{"formula": "amorphous indium gallium zinc oxide with an atomic ratio of In:Ga:Zn = 3:1:1", "case": "In atom (bonded to 6 O at 2.11 to 2.24 Å), non-defective cell, melt-quench realization 1", "xc": "r²SCAN with semicore states", "remark": "such values missed their lab check, which had only other elements; a learned potential made the glass", "indium-115 quadrupolar coupling C_Q [MHz]": 131}
{"formula": "Si(100)-(2×1), with one OH and one H on each dimer, and every OH on the same side of the row", "case": "reaction O-H* + HfCl4 → O-HfCl3* + HCl (first ligand exchange), 1.18 nm² cell", "xc": "r²SCAN+rVV10", "ΔZPE‡ (transition state minus adsorbed state) [eV]": -0.13, "ZPE correction to the apparent activation barrier, measured from the separated reactants [eV]": -0.09, "ZPE correction to the adsorption energy of the unreacted adsorbed state [eV]": 0.04, "ZPE(separated products) − ZPE(separated reactants) [eV]": -0.11}
{"formula": "amorphous In-Ga-Zn oxide (In:Ga:Zn = 2:1:1)", "case": "18 Ga atoms, defect-free, quenched sample 7", "xc": "r²SCAN with semicore states", "remark": "such values missed their lab check; a learned potential made the glass", "avg. ⁷¹Ga QCC magnitude (C_Q, all sites) [MHz]": 18.7, "average magnitude of C_Q(⁷¹Ga) for the 15 Ga atoms bonded to 4 O [MHz]": 19.2, "average magnitude of C_Q(⁷¹Ga) for the 3 Ga atoms bonded to 5 O [MHz]": 16.0}
{"formula": "reaction [CrO2(OH)2] + H2O2 ⇌ [CrO2(O2)(H2O)] + H2O in aqueous solution", "case": "ligand, in any protonation state: peroxide", "xc": "ωB97M-V/SMD//B3LYP-D4 with no outer waters", "remark": "not checked against measurements, and ωB97M-V/SMD's mean absolute error on binding constants is 8.1 log units", "base-10 logarithm of the equilibrium constant at 25 °C": 2.4, "standard free energy of reaction (ΔG°_r, 25 °C) [kJ mol⁻¹]": -14.0}
{"formula": "near-interfacial oxygen vacancy in the Si4O5N2/Si(001) system", "case": "4.7 Å into the amorphous Si4O5N2 from interface 1, total charge 0, reaction: among the atoms of Si-Si + H2O, a step that breaks O-H and forms Si-H", "xc": "r²SCAN + transition-state theory with a kT/h prefactor", "remark": "one path at one site in one model; a more direct path may be much lower; may include a change elsewhere in the stack; not checked against measurements", "common logarithm of the zero-point-corrected back-reaction rate in s⁻¹ at 125 °C": -32.2, "common logarithm of the zero-point-corrected back-reaction rate in s⁻¹ at 400 °C": -13.6}
{"formula": "Na single atom on a free-standing 1H-MoSe2 monolayer with a single O-for-Se substitution in the top Se layer", "case": "binding site reached from above the sheet", "xc": "r²SCAN+rVV10", "remark": "the spin state depends on the k-mesh", "m_Hirshfeld(Na) [Bohr magnetons]": 0.00, "net spin magnetization [Bohr magnetons]": 1}
{"formula": "wurtzite InN", "case": "arsenic interstitial (As_i), chemical potentials referenced to the elemental phases", "xc": "rev-vdW-DF2 with HSE06 band edges", "remark": "an unsure finite-size correction; a lower state may be missing; not checked against measurements", "defect formation energy E^f for a mid-gap Fermi level [eV]": 2.34, "equilibrium charge state for a mid-gap Fermi level [e]": 3}
{"formula": "α-Al2O3", "sg": "R-3c", "case": "silicon–vacancy defect pair (SiAl–VAl), charge +1, spin 3/2, about C3 symmetry, nucleus: O with 3 Al at 1.87 to 1.94 Å, with the most spin, mean of 3 alike", "xc": "PBEsol on HSE06 geometries", "remark": "the ground state is unsure", "a_iso(¹⁷O) [MHz]": -8.88, "oxygen-17 anisotropic hyperfine constant b, defined by A∥ = a + 2b [MHz]": -31.7, "¹⁷O NQCC [MHz]": -9.31, "atomic spin population (Voronoi partitioning) [electrons]": 0.618}